DFT results

- NiPtCo₂ (space group Pmma): EAM (force field) VRH shear modulus G 57.29 GPa, Young's modulus (Voigt–Reuss–Hill average) 156.2 GPa, polycrystalline Poisson's ratio ν (Hill average) 0.363, polycrystalline longitudinal sound velocity 4.516 km s⁻¹, S-wave velocity of the polycrystalline material 2.092 km s⁻¹, Debye temperature derived from elastic moduli 308.3 K